First-principles data

Compound	System	Method	Remark	Quadrupole coupling C_Q of ¹⁷O [MHz]
amorphous indium gallium zinc oxide with an atomic ratio of In:Ga:Zn = 10:1:1	O atom (bonded to 2 In, 1 Ga and 1 Zn at 1.91 to 2.40 Å), pristine structure from quench run 7	LAK on r2SCAN geometries	such values missed their lab check; a learned potential made the glass	-2.38